First-principles data

IPtSr2 (space group P2_1/m, #11), neutral missing iodine atom (v_I), 32-atom host supercell
functional: DFT-r2SCAN
density of states within about 0.4 eV of the Fermi level: 0.428 states/eV per atom